Task: estimate the r²SCAN result for GdRu2B2 [Fddd].
Answer: mean on site force constant (Gd) 93 N/m, mean on site force constant (Ru) 292 N/m and mean on site force constant (B) 190 N/m

Q: What does r2SCAN+rVV10 give for CdBeTe2 [Pmc21]?
A: The mean on site force constant (Cd) is 86 N/m, the mean on site force constant (Be) is 88 N/m and the mean on site force constant (Te) is 120 N/m.

Task: estimate the r²SCAN result for SrCaGa2N2 [P4mm].
Answer: mean on site force constant (Sr) 138 N/m, mean on site force constant (Ca) 88 N/m, mean on site force constant (Ga) 136 N/m and mean on site force constant (N) 162 N/m

Task: estimate the r2SCAN+rVV10 result for Sm3Au3Bi4 [I-43d].
Answer: mean on site force constant (Sm) 79 N/m, mean on site force constant (Au) 102 N/m and mean on site force constant (Bi) 110 N/m

Q: What does r2SCAN+U give for CaW2O6 [C2/m]?
A: The mean on site force constant (Ca) is 97 N/m, the mean on site force constant (W) is 559 N/m and the mean on site force constant (O) is 235 N/m.

Task: estimate the r2SCAN+rVV10 result for bismuthinite (bismuth sulphide) [Pnma].
Answer: mean on site force constant (Bi) 98 N/m and mean on site force constant (S) 90 N/m

Q: What does r²SCAN give for BiCuSnS4 [Imma]?
A: The mean on site force constant (Bi) is 121 N/m, the mean on site force constant (Cu) is 45 N/m, the mean on site force constant (Sn) is 129 N/m and the mean on site force constant (S) is 103 N/m.

Task: estimate the r2SCAN+rVV10 result for CdIn2Se4 [P-42m].
Answer: mean on site force constant (Cd) 92 N/m, mean on site force constant (In) 140 N/m and mean on site force constant (Se) 116 N/m

Q: What does r2SCAN+U give for gadolinite-(Y) (Y2Be2FeSi2O10)?
A: The mean on site force constant (Y) is 207 N/m, the mean on site force constant (Be) is 278 N/m, the mean on site force constant (Fe) is 175 N/m, the mean on site force constant (Si) is 740 N/m and the mean on site force constant (O) is 299 N/m.

Q: What does r²SCAN give for CsErP2O7 [P2_1/c]?
A: The mean on site force constant (Cs) is 30 N/m, the mean on site force constant (Er) is 273 N/m, the mean on site force constant (P) is 1030 N/m and the mean on site force constant (O) is 358 N/m.

Task: estimate the r2SCAN+rVV10 result for InAsS3 [Pnma].
Answer: mean on site force constant (In) 139 N/m, mean on site force constant (As) 127 N/m and mean on site force constant (S) 114 N/m

Task: estimate the r²SCAN result for Sr2Cu3O4Br2 [I4/mmm].
Answer: mean on site force constant (Sr) 91 N/m, mean on site force constant (Cu) 229 N/m, mean on site force constant (O) 163 N/m and mean on site force constant (Br) 44 N/m

Task: estimate the r2SCAN+rVV10 result for rubidium chloroplatinate (Rb2PtCl6) [Fm-3m].
Answer: mean on site force constant (Rb) 26 N/m, mean on site force constant (Pt) 435 N/m and mean on site force constant (Cl) 93 N/m

Q: What does r²SCAN give for ferrite (elemental iron)?
A: The mean on site force constant (Fe) is 161 N/m.

Task: estimate the r²SCAN result for Hf4C3 [R-3m].
Answer: mean on site force constant (Hf) 261 N/m and mean on site force constant (C) 229 N/m

Q: What does r2SCAN+rVV10 give for HgCdS2 [P-4m2]?
A: The mean on site force constant (Hg) is 69 N/m, the mean on site force constant (Cd) is 96 N/m and the mean on site force constant (S) is 122 N/m.